Simulation summary

Sn7Ge2Si5 in R3m, arsenic-for-germanium substitution (AsGe) (next to 1 Si and 3 Sn), 1/6 substitution by r²SCAN → lattice constant a 4.277 Å, lattice constant c 73.66 Å, mean distance from the doped site to its 4 nearest neighbours 2.629 Å, change in volume per atom 0.506 %
ordered Hf0.25Zr0.75S2 in Cm by HSE06+D3(BJ) → calculated band gap 1.76 eV
Co2ThP2 in P4/nmm, antimony-for-phosphorus substitution (SbP) (4-fold site), 1/12 substitution by r²SCAN → substitution energy 2.50 eV
CrVGe2O8 in Imm2 by GGA-PBEsol → volume 9.5 Å³ per atom
IrHf6Sb2 in P31m, bismuth-for-antimony substitution (BiSb), 1/6 substitution by optB88-vdW (remark: doubtful: it includes the strain energy of another functional's geometry) → substitution energy 1.00 eV
TiPt3 in I4/mmm, (100) surface, 3.9 Å film by HISS → density of states within about 0.2 eV of the Fermi level 0.298 states/eV per atom
Ti5V7 in P-3m1 by GGA-PBEsol (remark: without LO-TO splitting) → highest zone-center phonon frequency 307 cm⁻¹
Hg2BeTe3 in P3m1, neutral tellurium vacancy (VTe) (site 6 of 6), 36-atom simulation cell by r2SCAN+rVV10 → net spin moment of the cell 0.000 μB, largest spin moment on one atom 0.000 μB
Al4Ni3Pt in I4/mmm, tin-for-aluminum substitution (SnAl), 1/16 substitution by r²SCAN → substitution energy 1.90 eV
W5Nb2(0001) slab in R-3m, film thickness 12.9 Å by r2SCAN+SOC → work function 4.26 eV
GaBaNaF6 in P312, neutral gallium self-interstitial (Ga_i), 27-atom simulation cell by r²SCAN → calculated widest gap near the Fermi level 2.349 eV, calculated gap between filled and empty levels 1.257 eV
VRb2F2Cl4(110) slab in C2/m, film thickness 22.4 Å by r2SCAN+D3(BJ)-ATM → ionization potential 6.31 eV
Al5Rh4Ti(110) slab in P4/mmm, film thickness 8.3 Å by r²SCAN → work function 4.69 eV
Np in P4/nmm, (100) surface, 4.6 Å film by GGA-PBEsol → surface energy 2.23 J/m²
SnWS3Te in Imm2 by r²SCAN → density of states within about 0.4 eV of the Fermi level 0.328 states/eV per atom
PtEuGe3(100) slab in I4mm, film thickness 4.4 Å by GGA-PBEsol → net magnetic moment 1.35 μB per atom
Al2Cu3Pd4(11-20) slab in P-3m1, film thickness 8.4 Å by EAM (force field) → surface energy 1.35 J/m²
Co6Ru(10-11) slab in R-3, film thickness 4.1 Å by r2SCAN+rVV10 → work function 4.38 eV
InAgTe2 in I-42d, hafnium-for-silver substitution (HfAg), 1/10 substitution by WC (remark: doubtful: the moment doesn't fit the electron count, so bands are partly filled on this k-mesh) → calculated gap between filled and empty levels 0.000 eV
Tl5Te3 in I4/mcm by GGA-PBEsol → density of states within about 0.4 eV of the Fermi level 0.388 states/eV per atom
Au5Sc in P-62m by GGA-PBEsol → formation energy -0.42 eV per atom
FeZrScGe2 in C2/m by HSE12s → density of states within about 0.4 eV of the Fermi level 0.462 states/eV per atom
La8AsSe4S3 in R-3m by r²SCAN → lattice constant a 8.521 Å, lattice constant c 21.03 Å
Cu2La2O5 in Pbam, selenium-for-copper substitution (SeCu), 1/8 substitution by r²SCAN → density of states within about 0.4 eV of the Fermi level 0.188 states/eV per atom